Simulation summary

Within PBEsol ΔSCF on r2SCAN geometries, an O atom (bonded to 3 Hf at 2.00 to 2.13 Å; 2.8 Å from the defect's centre; 4.2 Å into the monoclinic HfO2(010) from the electrode's outer plane) at F on O's site (2.0 Å into the monoclinic HfO2(010) from the electrode's outer plane) in a stack of MIM structure with a monoclinic HfO2(010) dielectric, TiN(001) electrodes and 3.7 × 10¹⁴ cm⁻² of excess O (remark: atoms' shifts narrowly missed their lab check; one small model of the interface) is found to have a core-level O 1s binding-energy shift (relative to the same atom without the defect) of 0.17 eV, an initial-state part of the O 1s shift (relative to the same atom without the defect) of 0.12 eV and a final-state (screening) part of the O 1s shift (relative to the same atom without the defect) of 0.05 eV. Within HSE06 ΔSCF on r2SCAN geometries, a pair made of the oxygen self-interstitial and the oxygen self-interstitial in cubic O3Y2 (charge 0, atom: O with 1 O at 1.47 Å and 3 Y at 2.22 to 2.42 Å, part of the defect) (remark: such values missed their lab check) is found to have a core-level O 1s binding-energy shift (relative to the perfect crystal) of 3.06 eV. Within LAK ΔSCF on r2SCAN geometries, an O atom (neighbours Zn at 1.93 Å (which has 4 O), Zn at 2.09 Å (4 O), In at 2.18 Å (4 O), In at 2.23 Å (6 O); 3.15 Å from the defect) at an O vacancy (charge 0; the missing O was bonded to 2 In and 1 Ga; nearest metals In at 1.7 Å, In at 1.8 Å, Ga at 2.4 Å, Ga at 3.5 Å and In at 3.7 Å) in amorphous InGaZnO4 (cooled at 270 K/ps) (remark: not checked against measurements; a learned potential made the glass; includes a lasting rearrangement of the glass) is found to have a core-level O 1s binding-energy shift (relative to its element's mean in the defect-free film) of -0.19 eV. Within PBEsol ΔSCF on r2SCAN geometries, zirconium on the silicon site in α-quartz O2Si (space group No. 154) (charge 0, atom: O with 1 Si at 1.61 Å and 1 Zr at 1.94 Å, 1.9 Å from the defect) (remark: such values missed their lab check) is found to have a core-level O 1s binding-energy shift (relative to the perfect crystal) of -1.01 eV. Within r2SCAN ΔSCF on HSE06 geometries, an O atom (bonded to 1 Zn at 2.01 Å, 1 In at 2.06 Å and 2 Hf at 2.23 to 2.58 Å; 0.5 Å into the amorphous InGaZnO4 from the interface) in a stack of all-amorphous HfO2-on-InGaZnO4 stack (remark: atoms' shifts narrowly missed their lab check; one small model of the interface) is found to have a core-level O 1s binding-energy shift (relative to the mean line inside the amorphous InGaZnO4) of -0.68 eV. Within LAK ΔSCF on r2SCAN geometries, an O atom (neighbours Ga at 1.88 Å (which has 5 O), Zn at 1.90 Å (4 O), In at 2.27 Å (5 O), Zn at 2.28 Å (5 O)) in amorphous 2:3:1 indium-gallium-zinc oxide (defect-free, quenched sample 1) (remark: not checked against measurements; a learned potential made the glass) is found to have a core-level O 1s binding-energy shift (relative to its element's mean in the defect-free film) of -0.11 eV. An O atom (bonded to 1 Ga at 1.84 Å and 2 In at 2.12 to 2.14 Å; 1.3 Å into the amorphous InGaZnO4 from the interface) in a stack of all-amorphous SiO2-on-InGaZnO4 stack was studied in HSE06 ΔSCF (remark: atoms' shifts narrowly missed their lab check; one small model of the interface), where its core-level O 1s binding-energy shift (relative to the mean line inside the amorphous InGaZnO4) equals -0.23 eV. An O atom (neighbours Zn at 2.00 Å (which has 3 O), In at 2.09 Å (5 O), Zn at 2.17 Å (5 O), Zn at 2.19 Å (4 O); 2.9 Å from the defect) at an O vacancy (charge 0; the missing O was bonded to 2 In and 2 Zn; nearest metals In at 1.6 Å, Zn at 1.8 Å, Zn at 2.1 Å, In at 2.3 Å and Ga at 3.7 Å) in amorphous 5:1:6 indium-gallium-zinc oxide was studied in r2SCAN ΔSCF (remark: not checked against measurements; a learned potential made the glass), where its core-level O 1s binding-energy shift (relative to its element's mean in the defect-free film) equals -0.31 eV. An O atom (in C5HF6O2, which has no bond to the surface; bonded to C; accepting an H bond from O; one of 2 alike) of reacted hexafluoroacetylacetone (enol) (split into C5HF6O2 (with no bond to the surface) and H (on N)) on amorphous Si2N2O with 1.7 NH2, 3.4 OH and 3.4 NH per nm² (coverage 0.85 per nm²) was studied in PBEsol ΔSCF on r2SCAN+rVV10 geometries (remark: not checked against measurements; one small patch, and a learned potential made the glass; the surface is metastable, as it has a lower form; other products may be lower), where its core-level O 1s binding-energy shift (relative to O bonded to C in gaseous Hhfac) equals -2.97 eV. An O atom (in C5H14AlO; bonded to H, C and Al; donating an H bond to O) of reacted AlMe2(OiPr) (turned into C5H14AlO (with H from the slab, on O)) on (111) face of TiN with a full O adlayer, one-third H-capped, occupying the positions of the missing next N layer (coverage 1.08 per nm²) was studied in RPBE ΔSCF on r2SCAN+rVV10 geometries (remark: not checked against measurements; an idealized termination; other products may be lower; the hole is probably overscreened in this small cell), where its core-level O 1s binding-energy shift (relative to O bonded to C and Al in gaseous AlMe2(OiPr), after adding the adsorbate-free surface's work function) equals 0.31 eV. A pair made of aluminum on the zirconium site and interstitial hydrogen in baddeleyite (O2Zr) (charge -2, atom: O with 1 Al at 1.87 Å and 3 Zr at 2.19 to 2.31 Å, 1.9 Å from the defect) was studied in r2SCAN ΔSCF (remark: such values missed their lab check), where its core-level O 1s binding-energy shift (relative to the same site in the perfect crystal) equals -0.74 eV, its core-level O 1s binding-energy shift (relative to the mean over O's sites in the perfect crystal) equals -0.51 eV, its initial-state part of the O 1s shift (relative to the same site in the perfect crystal) equals -0.79 eV and its final-state (screening) part of the O 1s shift (relative to the same site in the perfect crystal) equals 0.05 eV. Within LAK ΔSCF on r2SCAN geometries, an O atom (neighbours In at 2.10 Å (which has 5 O), In at 2.12 Å (6 O), In at 2.12 Å (5 O); 2.23 Å from the defect) at an O vacancy (charge +2; the missing O was bonded to 3 In; nearest metals In at 2.2 Å, In at 2.2 Å, In at 2.7 Å, In at 3.4 Å and In at 3.6 Å) in amorphous 3:1:1 indium-gallium-zinc oxide (remark: not checked against measurements; a learned potential made the glass; includes a lasting rearrangement of the glass; without the cell's charged background, about 0.2 eV higher per unit of positive charge) is found to have a core-level O 1s binding-energy shift (relative to its element's mean in the defect-free film) of 0.44 eV. An O atom (in CH3O; bonded to C, and to 3 Cu of the surface) of reacted Ge(OMe)4 (split into C3H9GeO3 (on Cu) and CH3O (on Cu)) on pristine copper (111) substrate (coverage 1.14 per nm²) was studied in r2SCAN ΔSCF on r2SCAN+rVV10 geometries (remark: not checked against measurements; other products may be lower), where its core-level O 1s binding-energy shift (relative to O bonded to C and Ge in gaseous Ge(OMe)4, after adding the adsorbate-free surface's work function) equals -2.06 eV, its initial-state part of the O 1s shift (relative to O bonded to C and Ge in gaseous Ge(OMe)4, after adding the adsorbate-free surface's work function) equals 1.11 eV and its final-state (screening) part of the O 1s shift (relative to O bonded to C and Ge in gaseous Ge(OMe)4, after adding the adsorbate-free surface's work function) equals -3.17 eV. An O atom (neighbours Ga at 1.87 Å (which has 4 O), Ga at 1.90 Å (5 O), Zn at 1.96 Å (4 O)) in a-GaZnO (Ga:Zn = 1:1) (defect-free, quenched sample 2) was studied in HSE06 ΔSCF on r2SCAN geometries (remark: not checked against measurements; a learned potential made the glass), where its core-level O 1s binding-energy shift (relative to its element's mean in the defect-free film) equals -0.47 eV. Within LAK ΔSCF on r2SCAN geometries, an O atom (neighbours Ga at 1.84 Å (which has 4 O), In at 2.11 Å (5 O), In at 2.22 Å (5 O)) in amorphous In-Ga-Zn oxide (In:Ga:Zn = 2:2:1) (defect-free, quenched sample 6) (remark: not checked against measurements; a learned potential made the glass) is found to have a core-level O 1s binding-energy shift (relative to its element's mean in the defect-free film) of -0.05 eV. An O atom (neighbours Zn at 1.98 Å (which has 4 O), Zn at 2.00 Å (4 O), In at 2.17 Å (6 O), In at 2.22 Å (5 O); 2.65 Å from the defect) at interstitial H (charge -1; as H on metal; nearest metals In at 1.8 Å, Ga at 2.2 Å, Ga at 2.7 Å, Zn at 3.1 Å and In at 3.1 Å) in amorphous 1:2:1 indium-gallium-zinc oxide was studied in r2SCAN ΔSCF (remark: not checked against measurements; a learned potential made the glass; usually not the lowest form at this charge; without the cell's charged background, about 0.2 eV higher per unit of positive charge), where its core-level O 1s binding-energy shift (relative to its element's mean in the defect-free film) equals -0.51 eV. Within r2SCAN ΔSCF on HSE06 geometries, an O atom (bonded to 2 Si at 1.60 to 1.61 Å with an angle of 150°; 2.4 Å from the defect's centre; 6.4 Å into the amorphous SiO2 from the interface) at an O vacancy (charge 0; 5.9 Å into the amorphous SiO2 from the interface) in a stack of all-amorphous Al2O3-on-SiO2 stack (remark: atoms' shifts narrowly missed their lab check; one small model of the interface; includes this model's interface dipole) is found to have a core-level O 1s binding-energy shift (relative to the mean line inside the amorphous Al2O3 without the defect) of 0.41 eV. An O atom (bonded to 2 Si at 1.61 to 1.64 Å with an angle of 165°; 1.6 Å from the defect's centre; 0.3 Å into the amorphous SiO2 from the interface) at a Si dangling bond (backed by two Si and one O) (charge 0; spin moment 1 μB; 0.8 Å into the Si from the interface) in a stack of SiO2 on Si(001) under 1.5% biaxial tension was studied in r2SCAN ΔSCF on HSE06 geometries (remark: atoms' shifts narrowly missed their lab check; one small model of the interface; the mean of any spin-split line), where its core-level O 1s binding-energy shift (relative to the mean line inside the amorphous SiO2 without the defect) equals -1.08 eV. An O atom (bonded to C and Hf) of intact adsorbed Hf(OMe)4 on hydroxylated (0001) surface of α-Al2O3 with a bridging OH density of 15.3 nm⁻² (coverage 0.73 per nm²) was studied in HSE06 ΔSCF on r2SCAN+rVV10 geometries (remark: not checked against measurements), where its core-level O 1s binding-energy shift (relative to O bonded to C and Hf in gaseous Hf(OMe)4) equals -2.45 eV. A pair made of fluorine on the oxygen site and interstitial hydrogen in monoclinic HfO2 (charge 0, on the O site with 3 Hf at 2.04 to 2.14 Å, atom: O with 4 Hf at 2.07 to 2.27 Å, 3.9 Å from the defect) was studied in r2SCAN ΔSCF (remark: such values missed their lab check), where its core-level O 1s binding-energy shift (relative to the same site in the perfect crystal) equals 0.27 eV, its core-level O 1s binding-energy shift (relative to the mean over O's sites in the perfect crystal) equals 0.51 eV, its initial-state part of the O 1s shift (relative to the same site in the perfect crystal) equals 0.25 eV and its final-state (screening) part of the O 1s shift (relative to the same site in the perfect crystal) equals 0.02 eV. Within RPBE ΔSCF on r2SCAN+rVV10 geometries, an O atom (bonded to C; O-C 1.15 Å; one of 2 alike) of intact adsorbed Co(CO)3(NO) on pristine NiAl(110) (coverage 1.08 per nm²) (remark: not checked against measurements) is found to have a core-level O 1s binding-energy shift (relative to O bonded to C in gaseous Co(CO)3(NO), after adding the adsorbate-free surface's work function) of -2.85 eV. Within PBEsol ΔSCF on HSE06 geometries, an O atom (bonded to 3 Hf at 2.04 to 2.10 Å; 5.9 Å into the amorphous HfO2 from the interface) in a stack of amorphous La2O3 on amorphous HfO2 (remark: atoms' shifts narrowly missed their lab check; one small model of the interface; includes this model's interface dipole) is found to have a core-level O 1s binding-energy shift (relative to the mean line inside the amorphous La2O3) of 1.25 eV, an initial-state part of the O 1s shift (relative to the mean line inside the amorphous La2O3) of 0.83 eV and a final-state (screening) part of the O 1s shift (relative to the mean line inside the amorphous La2O3) of 0.42 eV. Within r2SCAN ΔSCF, an O atom (neighbours Ga at 1.86 Å (which has 4 O), Ga at 1.88 Å (5 O), Ga at 2.10 Å (5 O)) in amorphous In-Ga oxide (In:Ga = 1:5) (defect-free, quenched sample 2) (remark: not checked against measurements; a learned potential made the glass) is found to have a core-level O 1s binding-energy shift (relative to its element's mean in the defect-free film) of -0.19 eV. A hydroxyl's O at interstitial H (charge -1; with two electrons trapped on metals) in amorphous 1:4:1 indium-gallium-zinc oxide was studied in r2SCAN ΔSCF (remark: a learned potential made the glass; without the cell's charged background, about 0.2 eV higher per unit of positive charge; some sites may ionize in a larger cell; some sites include a lasting rearrangement of the glass; most sites are probably less stable than at charge +1), where its core-level O 1s binding-energy shift (relative to its element's mean in the defect-free film, mean over 8 sites) equals 0.97 eV, its core-level O 1s binding-energy shift (relative to its element's mean in the defect-free film, lowest of 8 sites) equals -0.06 eV and its core-level O 1s binding-energy shift (relative to its element's mean in the defect-free film, highest of 8 sites) equals 1.38 eV. Within HSE06 ΔSCF on r2SCAN geometries, an O atom (of a hydroxyl; neighbours Ga at 1.91 Å (which has 4 O), Zn at 2.08 Å (5 O), In at 2.57 Å (6 O); H at 0.997 Å; 1.0 Å from the defect) at interstitial H (charge +1; as a hydroxyl; nearest metals Ga at 2.3 Å, Ga at 2.5 Å, Zn at 2.7 Å, Ga at 3.3 Å and In at 3.3 Å) in amorphous 2:1:2 indium-gallium-zinc oxide (remark: a learned potential made the glass; includes a lasting rearrangement of the glass; without the cell's charged background, about 0.2 eV higher per unit of positive charge) is found to have a core-level O 1s binding-energy shift (relative to its element's mean in the defect-free film) of 1.62 eV. An O atom (neighbours Ga at 1.80 Å (which has 4 O), Ga at 1.82 Å (4 O), Ga at 2.34 Å (4 O); 3.01 Å from the defect) at an O vacancy (charge 0; the missing O was bonded to 3 Ga; nearest metals Ga at 1.1 Å, Ga at 1.7 Å, Ga at 2.6 Å, Ga at 3.1 Å and Ga at 3.5 Å) in amorphous Ga2O3 was studied in r2SCAN ΔSCF (remark: not checked against measurements; a learned potential made the glass), where its core-level O 1s binding-energy shift (relative to its element's mean in the defect-free film) equals -0.66 eV. An O atom (bonded to 1 H at 0.96 Å, 1 Si at 1.71 Å and 1 Hf at 2.24 Å; bonded to the added H; 1.8 Å into the amorphous SiO2 from the interface) at interstitial H (charge +1; 2.3 Å into the amorphous SiO2 from the interface) in a stack of all-amorphous HfO2-on-SiO2 stack was studied in HSE06 ΔSCF (remark: atoms' shifts narrowly missed their lab check; one small model of the interface; includes a wider rearrangement of the stack; atoms move off their sites), where its core-level O 1s binding-energy shift (relative to the same atom without the defect) equals 1.43 eV. A titanium vacancy defect in anatase O2Ti (charge -4, atom: O with 2 Ti at 1.79 to 1.80 Å, 2.3 Å from the defect) was studied in r2SCAN ΔSCF (remark: such values missed their lab check), where its core-level O 1s binding-energy shift (relative to the perfect crystal) equals -0.85 eV, its initial-state part of the O 1s shift (relative to the perfect crystal) equals -0.82 eV and its final-state (screening) part of the O 1s shift (relative to the perfect crystal) equals -0.03 eV. An O atom (bonded to Ru, and to 2 Ru of the surface) of intact adsorbed RuO4 on (0001) face of ruthenium with 25% of its hcp hollows filled by oxygen in a 2×2 superstructure (coverage 0.99 per nm²) was studied in r2SCAN ΔSCF on r2SCAN+rVV10 geometries (remark: not checked against measurements; partly dissociated, with a bond stretched by over 18%; at best metastable, as a reacted form is lower), where its core-level O 1s binding-energy shift (relative to O bonded to Ru in gaseous RuO4, after adding the adsorbate-free surface's work function) equals -4.22 eV, its initial-state part of the O 1s shift (relative to O bonded to Ru in gaseous RuO4, after adding the adsorbate-free surface's work function) equals -0.85 eV and its final-state (screening) part of the O 1s shift (relative to O bonded to Ru in gaseous RuO4, after adding the adsorbate-free surface's work function) equals -3.37 eV. Within r2SCAN ΔSCF, an O atom (of a hydroxyl; neighbours Ga at 1.87 Å (which has 5 O); H at 0.969 Å; 0.97 Å from the defect) at interstitial H (charge -1; as a hydroxyl; nearest metals Ga at 2.4 Å, Zn at 2.6 Å, In at 3.0 Å, Ga at 3.1 Å and Zn at 3.3 Å) in amorphous 1:3:2 indium-gallium-zinc oxide (remark: a learned potential made the glass; metals trap two of the electrons, and in HSE06 such forms are almost never as stable as charge +1; includes a lasting rearrangement of the glass; without the cell's charged background, about 0.2 eV higher per unit of positive charge) is found to have a core-level O 1s binding-energy shift (relative to its element's mean in the defect-free film) of 1.06 eV. Within HSE06 ΔSCF on r2SCAN geometries, an O atom (neighbours Zn at 1.93 Å (which has 4 O), Zn at 1.96 Å (5 O), In at 2.12 Å (5 O), Zn at 2.32 Å (5 O)) in amorphous 4:2:3 indium-gallium-zinc oxide (defect-free, quenched sample 4) (remark: not checked against measurements; a learned potential made the glass) is found to have a core-level O 1s binding-energy shift (relative to its element's mean in the defect-free film) of -0.70 eV. Within r2SCAN ΔSCF on HSE06+D3(BJ) geometries, an O atom (bonded to 4 Hf at 2.09 to 2.43 Å; 2.6 Å from the defect's centre; 3.0 Å into the amorphous HfO2 from the interface) at an O dangling bond (backed by two Hf) (charge -1; 1.2 Å into the amorphous HfO2 from the interface) in a stack of amorphous HfO2 on monolayer MoS2 (remark: atoms' shifts narrowly missed their lab check; one small model of the interface) is found to have a core-level O 1s binding-energy shift (relative to the mean line inside the amorphous HfO2 without the defect) of -0.36 eV.